Calculated properties

Formula & Symmetry & System & Method & Remark & Result \\
\hline
BN & F-43m & C on N's site next to C on N's site, charge -1, spin 1/2, about C2v symmetry, nucleus: N with 4 B at 1.56 to 1.59 Å, 2.58 Å from the atom with the most spin, mean of 2 alike & r2SCAN on HSE06 geometries & - & ¹⁴N NQCC 0.21 MHz; net spin within the atom's Voronoi cell 0.037 electrons \\
polar orthorhombic (Pca21) ZrO2 with Ho on 18.8% of the cation sites and compensating vacancies on 4.69% of the O sites & - & stress-free, one quasi-random Zr26Ho6O61 cell & r2SCAN+rVV10 & the polar phase is strongly distorted; a more distorted form of the stress-free polar phase is lower & density ρ 6.489 g/cm3; effective IR-active phonon frequency 261 cm-1 \\
H-covered Ge(001)-2×1, with its top layer of Si & - & band of the scissor of SiH2 bonded to two Ge (2 modes per cell) at the reacting site before the step H* + H* → H2(g) (with both atoms from the first of two neighbouring top atoms that aren't dimerised (SiH-H and SiH-H); each site atom also has an outer H), cell covering 2.6 square nanometres & r2SCAN+rVV10 & not checked against measurements & IR intensity per cell with the field normal to the surface 32 km/mol \\
amorphous In-Ga oxide (In:Ga = 2:1) & - & In atom (bonded to 6 O at 2.08 to 2.45 Å), defect-free, quenched sample 7 & DFT-r2SCAN & such values missed their lab check, which had only other elements; a learned potential made the glass & ¹¹⁵In quadrupolar coupling constant C_Q 172 MHz; asymmetry parameter of the nuclear quadrupole interaction 0.68 \\
Ir & Fm$\bar{3}$m & pair of hydrogen and nitrogen interstitials, supercell of 108 sites, d(H–N) = 2.08 Å, 2 host neighbors in common, CN(H–Ir) = 4, CN(N–Ir) = 4 & DFT-r2SCAN & - & excess relaxation volume of the pair over the two separated defects combined 0.9 Å^3; max. displacement of a matrix atom 0.26 Å; Bader charge on H -0.12 e; minimum H-Ir distance 1.72 Å; Bader charge on N -0.85 e; minimum N-Ir distance 1.90 Å \\
monoclinic HfO$_{2}$ & P2$_{1}$/c & As$_\text{O}$ defect, O_3c site, defect charge +1, As relaxed to an interstitial-like position next to the vacated site, n$_{def}$ = 1×10²⁰ cm⁻³, without scattering by free carriers & HSE06 (partly with r2SCAN force constants) + T-matrix and Boltzmann transport & the same calculation in r2SCAN missed its lab check on dopants that give free carriers; the host's anharmonic force constants fit less well than usual & mode-averaged phonon scattering rate at 1.5 THz due solely to defect-induced mass disorder 0.17 ns⁻¹; mode-averaged phonon scattering rate at 2 THz due solely to defect-induced mass disorder 0.68 ns⁻¹; mode-averaged phonon scattering rate at 3 THz due solely to defect-induced mass disorder 18 ns⁻¹; mode-averaged phonon scattering rate at 4 THz due solely to defect-induced mass disorder 14 ns⁻¹; mode-averaged phonon scattering rate at 6 THz due solely to defect-induced mass disorder 26 ns⁻¹; mode-averaged phonon scattering rate at 8 THz due solely to defect-induced mass disorder 40 ns⁻¹ \\
a-InZnO (In:Zn = 1:2) & - & Zn atom (bonded to 4 O at 1.98 to 2.04 Å) (the higher in coupling of 2 such), defect-free quenched configuration #7 & HSE06 on r2SCAN geometries & such values missed their lab check; a learned potential made the glass & ⁶⁷Zn quadrupolar coupling constant C_Q -9.7 MHz \\
initial complex formed between VOCl$_{3}$ and N$_{2}$H$_{4}$ in the gas phase before protolytic cleavage to VO(NH$_{2}$NH)Cl$_{2}$ and HCl & - & multiplicity = 1 & ωB97X-D3(BJ) & - & length of the V–Cl bond that is cleaved in the reaction 2.21 Å; Mayer bond index of the V-Cl bond that the reaction cleaves 0.98; length of the H–N bond that is cleaved in the reaction 1.02 Å; Mayer bond index of the H-N bond that the reaction cleaves 0.97; d(V–N) for the bond formed by the reaction 2.18 Å; bond order (Mayer) of the V–N bond formed on going from reactants to products 0.60 \\
O_Te in the top Te plane paired with the nearest-site O_Te in the bottom plane of free-standing ML 2H-MoTe$_{2}$ & - & - & r2SCAN+rVV10 & not checked against measurements & association energy (neutral pair from neutral constituents, positive = bound) 0.40 eV \\
solid Re(Me)4O & - & molecular crystal, space group C2/c, 2 formula units per primitive cell & rev-vdW-DF2 & - & mass density 2.691 g/cm3; lattice parameter along the unique axis 5.542 Å; lowest optical phonon frequency at Γ 30 cm-1 \\
reaction Ru(C6H6)(chd)* → Ru(C6H6)* + chd* on Ru(10-15) precovered with 1.2 chd per nm² & - & 1.69 nm² cell, chd: 1,3-cyclohexadiene & optB88-vdW//rev-vdW-DF2 & the same calculation in rev-vdW-DF2 missed its lab check on clean surfaces' barriers; DFT didn't follow the whole path & energy of the activated complex relative to the reactant in the gas phase -2.98 eV \\
zircon (ZrSiO$_{4}$) & - & (Y$_\text{Zr}$ + F$_\text{O}$) complex, charge +1, spin 1/2, about C1 symmetry, nucleus: O with 1 Si at 1.60 Å, 1 Zr at 2.21 Å and 1 Y at 2.33 Å, 2.53 Å from the atom with the most spin & r2SCAN on HSE06 geometries & - & e²qQ/h for ¹⁷O -2.93 MHz; net spin within the atom's Voronoi cell 0.065 electrons \\
borosilicate glass with four B to 15 Si (modelled as Si30B8O72) & - & reaction B-O + HCl → B-Cl + H-O of one molecule with one B-O bond, at one 1.36 Å bond picked as typical, with the attacked B bonded to 3 O, and the leaving O to 1 B and 1 Si at an angle of 149° to the bond, at the transition state & r2SCAN+rVV10 & the glass is a bond-switching model; the attacked bond doesn't fully break & net atomic charge on the attacked B (Bader) 2.37 e; net Bader charge on the departing O -1.55 e; Bader effective charge of the Cl atom originating from the molecule -0.62 e; q$_{Bader}$(transferred H) 0.62 e \\
one Sc atom on suspended single-layer 1T-PtS$_{2}$ with a closest-spaced pair of V_S, one per face & - & - & HSE06+rVV10 on r2SCAN+rVV10 geometries & not checked against measurements; the empty opening is metastable; leaving the opening costs more; a lower state that displaces an atom of the sheet isn't counted & through-sheet diffusion barrier from the deepest site 0.24 eV \\
a 3-atom Mn cluster on Si(111), with one CH3 on each top Si atom & - & - & r2SCAN+rVV10 & this method missed its lab check; reactions weren't searched for, so a lower one may exist & energy of a surface-bond-breaking form relative to the ground-state intact form -4.19 eV \\
($\bar{1}$11) face of β-ZrF$_{4}$ & - & ligand transfer F* + AlCl2(CH3) → Cl* + AlFCl(CH3), which hands Cl to a top Zr atom (originally bonded to 6 F), simulation cell with a 1.80 nm² cross-section parallel to the surface & RPBE//r2SCAN+rVV10 & r2SCAN+rVV10 missed its lab check on barriers; a higher saddle may lie on the way & E(TS) − E(adsorbed state) 0.29 eV; TS energy relative to separated reactants 0.20 eV; reverse barrier height referenced to the adsorbed products 0.42 eV; max_(i<j) (E$_{j}$ − E$_{i}$) along the reaction path, including desorption 0.35 eV \\
reaction MoCp2Cl2* → Mo(cyclo[CCHCHCHCH])CpCl2* + H* on Mo(110) precovered with 1.7 (Cp) per nm² & - & 1.75 nm² of surface per periodic cell & RPBE//rev-vdW-DF2 & the barrier may be too low, as DFT didn't follow the whole path; any barrier to entering the layer is left out & energy of the activated complex relative to the reactant in the gas phase 0.44 eV \\
a-InZnO (In:Zn = 1:1) & - & O atom (bonded to 2 In and 1 Zn; 3.55 Å from the defect) at an O vacancy (charge 0; the missing O was bonded to 2 In and 2 Zn; nearest metals Zn at 1.7 Å, In at 1.8 Å, In at 2.1 Å, Zn at 2.3 Å and Zn at 3.0 Å) & LAK on r2SCAN geometries & such values missed their lab check; a learned potential made the glass & ¹⁷O quadrupolar coupling constant C_Q 4.35 MHz \\
Si vacancy near the SiO$_{2}$/relaxed Si$_{0.75}$Ge$_{0.25}$(001) interface & - & 1.2 Å into the Si0.75Ge0.25 from interface 1, at a site bonded to 1 Ge + 1 O + 2 Si & DFT-r2SCAN & one site in one model; includes a wider rearrangement of the stack; its rebonding leaves an atom further out short of a bond; not converged with the cell's size; the same calculation in HSE06 missed its lab check & E$_{t}$ − E$_{v}$ (0/-1), Si$_{0.75}$Ge$_{0.25}$ 0.56 eV \\
amorphous HfO2 between TaN(001) electrodes with 4.8 more O per nm² & - & N atom (bonded to 1 Ta at 1.90 Å and 2 Hf at 2.19 Å; 0.1 Å from the defect's centre; 1.9 Å into the amorphous HfO2 from the electrode's outer plane) at an O vacancy (2.0 Å into the amorphous HfO2 from the electrode's outer plane) in a stack & LAK ΔSCF on r2SCAN geometries & atoms' shifts narrowly missed their lab check; one small model of the interface; the stack has a lower, rebuilt form; includes a wider rearrangement of the stack; atoms move off their sites & N 1s BE shift vs. the same atom without the defect -1.41 eV \\
polar orthorhombic (Pca21) HfO2 with Y on 12.5% of the cation sites and compensating vacancies on 3.12% of the O sites & - & clamped to the polar phase's (111) plane at -2% biaxial strain, in its own lowest orientation, one quasi-random Hf28Y4O62 cell & DFT-PBEsol & not checked against measurements & total energy relative to the ferroelectric orthorhombic (Pca2_1) film -0.3 meV per formula unit \\
amorphous InGaZnO4 & - & In atom (bonded to 5 O; 3.69 Å from the defect) at an O vacancy with one H 4.0 Å away (charge -1; as H on metal; the missing O was bonded to 1 In, 1 Ga and 1 Zn; the metals nearest to the vacant site are Ga at 1.4 Å, In at 1.7 Å, Zn at 2.2 Å, Zn at 3.3 Å and In at 3.5 Å) & LAK on r2SCAN geometries & such values missed their lab check, which had only other elements; a learned potential made the glass; metals trap two of the electrons, and in HSE06 such forms are almost never as stable as charge +1 & ¹¹⁵In quadrupolar coupling constant C_Q 266 MHz \\
SiC & P63mc & recoiling Si atom, 4H polytype, on one of the polytype's inequivalent sites, bonded to 4 C, 192-atom cell at 0 K, kicked about 3° off [0001], 3° from pointing at a bonded neighbour, on a line that passes 0.1 Å from the C atom 1.9 Å ahead & r2SCAN molecular dynamics & not checked against measurements & total formation energy of the relaxed defects left by a recoil of 61.6 eV 5.95 eV; total formation energy of the relaxed defects left by a recoil of 67.5 eV 17.59 eV; total formation energy of the relaxed defects left by a recoil of 74 eV 17.53 eV \\
the reaction OH* → H* + O* on Ru/Si-terminated CsCl-type RuSi(110) precovered with 12.3 Si per nm² & - & 0.97 nm² cell & r2SCAN+rVV10//rev-vdW-DF2 & the same calculation in rev-vdW-DF2 missed its lab check on clean surfaces' barriers & forward activation barrier from the adsorbed reactant 0.80 eV; E$_{a}$,rev (from separately adsorbed products) 2.22 eV; transition-state destabilization relative to the clean surface, both energies referenced to the gas (positive = less stable) -1.03 eV \\
cubic In$_{2}$O$_{3}$ & - & (V$_\text{O}$ + N$_\text{O}$) complex, spin-polarized, total moment 1 μB at charge state +2 and 0 μB at charge state +1, not the lowest-energy structure but a metastable one at charge state +1 & HISS & one charge is never the lowest (negative U) & configuration coordinate displacement ΔQ for the +2/+1 transition 3.52 amu^½ Å; ΔR$_{max}$ between charge states +2 and +1 0.39 Å \\
Os & P6$_{3}$/mmc & Hf diffusion by exchange with a vacancy, substitutional on the Os site, paired with V_Os & optB86b-vdW on r2SCAN geometries & not checked against measurements & barrier to migration parallel to the (001) plane 3.03 eV; upper bound on the migration barrier for three-dimensional diffusion 3.14 eV; E$_{saddle}$,max (solute hops) − E$_{min}$ (solute–vacancy pair) 1.60 eV; impurity–vacancy binding energy (positive if attractive) 0.36 eV \\
the reaction SiH3CH3* → CH3* + SiH3* on Si-terminated TaSi2(10-12) precovered with 7.9 CH3 per nm² & - & 1.53 nm² cell & RPBE//rev-vdW-DF2 & the surface itself rearranges; the layer rearranges into a lower form than its reference; an adsorbed state may be short-lived; the layer has a lower arrangement that the search missed; the barrier may be too high, as the path starts above the reactants' lowest state; counts from the reactant's rearranged layer; the top may be too high, as its layer is in a higher form than the reactant's; further bonds break past the saddle; the reactant is unbound in this method, so this means little & forward activation barrier from the adsorbed reactant 2.35 eV \\
β-Si$_{3}$N$_{4}$(0001) with surface densities of 6.0 nm⁻² for NH$_{2}$ and 6.0 nm⁻² for NH & - & band of the less bonded N-H stretch of hydrogen-bonded NH2 bonded to Hf and Si (one mode per cell) at the reacting site before the step N-H* + N-HfCl3* → (N)2HfCl2* + HCl (earlier: HfCl4 binds at N-H and loses Cl as HCl), cell covering 1.5 square nanometres & rev-vdW-DF2 & - & average interatomic distance in the bonds that stretch 1.027 Å \\
OsAl & Pm$\bar{3}$m & unsupported 0.45-nm-thick nanosheet with (100) faces, made, 3 atomic planes thick, aluminum outermost on each side & RPBE on rescaled r2SCAN geometries & the relaxation wasn't fully converged & g(E$_{F}$), electronic density of states per atom at the Fermi level 0.492 states/(eV atom) \\
Rh & Fm$\bar{3}$m & Ti randomly substituted for Rh, 12.0 defects per 100 lattice sites & LDA on PBEsol geometries & - & g(E$_{F}$), electronic density of states per atom at the Fermi level 1.1 states/(eV atom) \\
Ti$_{5}$Si$_{3}$ & P6$_{3}$/mcm & Sb diffusion by exchange with a vacancy, initial configuration Sb on Ti site plus V(Ti), ground-state pair has Sb shifted to the Si site & RPBE on r2SCAN geometries & the same calculation in r2SCAN missed its lab check; an upper bound & activation energy of diffusion at a fixed vacancy concentration 1.76 eV \\
InAl$_{3}$As$_{4}$ & P$\bar{4}$3m & Cd$_\text{Al}$ defect, ordered alloy, chemical potentials referenced to the elemental phases & r2SCAN with HSE06 band edges & not checked against measurements & formation energy with the Fermi level at midgap 1.04 eV; lowest-formation-energy charge state at midgap -1 e \\